Calculations on a Ga atom (bonded to 4 O; 3.40 Å from the defect) at an O vacancy holding two H (charge 0; as two H on metals; the missing O was bonded to 2 In, 1 Ga and 1 Zn; nearest metals In at 2.1 Å, Zn at 2.2 Å, Ga at 2.3 Å, In at 2.6 Å and Zn at 3.0 Å) in amorphous InGaZnO4 with r²SCAN (remark: not checked against measurements; a learned potential made the glass; with the core hole its sign may differ) yield a Ga 1s binding energy shift without final-state effects, relative to the Ga average in the defect-free film of 0.11 eV and a Ga 1s BE shift (initial state only, same atom, defective minus pristine) of 0.02 eV.